Simulation summary

formula; method; work of separation [J/m^2]; d_min (film–substrate) [angstrom]; interface dipole Δ [eV]
ScTaO₄(110) (P2/c)/Y₂O₃(110) (Ia-3) interface; r2SCAN+rVV10; 2.70; 1.97; 2.12